| crystal | symmetry | functional | remark | E_f [eV atom⁻¹] | measured |
|---|---|---|---|---|---|
| CuAlSeS | P-4, tetragonal | PBEsol | - | -0.7 | - |
| Fe₇Co₂ | P-3m1, trigonal | PBEsol | - | 0.0 | - |
| VMo₂C₂ | R-3m, rhombohedral | OFR2 | doubtful: it includes the strain energy of another functional's geometry | -0.3 | - |
| MgPd₅Al₄ | P4/mmm, tetragonal | MS-PBEl | doubtful: it includes the strain energy of another functional's geometry | -1.0 | - |
| Mg₆Zn₃HgS₂Te₈ | Cm, monoclinic | HSE06 | - | -0.8 | - |
| Nb4SeS11 | Pm | LDA | doubtful: it includes the strain energy of another functional's geometry | -1.0 | - |
| Ba2SrTi2O7 | Cmmm | HSE06 | - | -3.2 | - |
| InAu₂Sb | R-3m, rhombohedral | r2SCAN+SOC | doubtful: it includes the strain energy of another functional's geometry | -0.1 | - |
| HfTiPt₃Ni₃ | Fmmm, orthorhombic | BEEF-vdW | doubtful: it includes the strain energy of another functional's geometry | -0.7 | - |
| CaMnRuGe₂ | I-4m2, tetragonal | LDA | doubtful: it includes the strain energy of another functional's geometry | -0.4 | - |
| PdCoSb₄ | P2₁/c, monoclinic | r2SCAN | - | -0.2 | - |
| TiGeO₄ | C2/m, monoclinic | HSE06 | - | -2.4 | - |
| Hf₂WIrO₈ | Cmm2, orthorhombic | LDA | doubtful: it includes the strain energy of another functional's geometry | -2.8 | - |
| NbCo₃ | Pmmn, orthorhombic | MACE-MPA-0 (machine-learned potential) | - | -0.1 | NbCo3 (phase not stated): formation enthalpy = -14.1 kcal/mol (298 K) |
| Hf₄Nb₂Al₃C₃ | C2/c, monoclinic | LDA | doubtful: it includes the strain energy of another functional's geometry | -0.7 | - |
| CaPt₂GaSn | P4/nmm, tetragonal | PET-MAD-S 1.6 (machine-learned potential) | doubtful: it relaxed to a cell whose proportions differ from the given one's by over 8% | -0.8 | - |
| Au₃SnBiSb | Cmcm, orthorhombic | optB88-vdW | - | 0.1 | - |
| Sr₂SiO₄ | Fddd, orthorhombic | r2SCAN | - | -3.2 | Sr2SiO4 (phase not stated): formation enthalpy = -2304.5 kJ/mol (298 K) |
| LaScTi₂O₆ | R3, rhombohedral | PBEsol | - | -3.2 | - |
| SiO2 | C2/m | vdW-DF2 | doubtful: it includes the strain energy of another functional's geometry | -2.9 | SiO2 (alpha quartz, P3121): formation enthalpy = -910.94 kJ/mol |
| Al2B6N5P3 | P3m1 | PET-OMAD-S (machine-learned potential) | - | -0.6 | - |
| BaPd₂Sn₂ | P4/nmm, tetragonal | PBEsol | - | -0.8 | - |
| SbP₅ | P2₁/m, monoclinic | SG4 | doubtful: it includes the strain energy of another functional's geometry | 0.1 | - |
| TiRhSi | Pnma, orthorhombic | r2SCAN+SOC | - | -1.0 | - |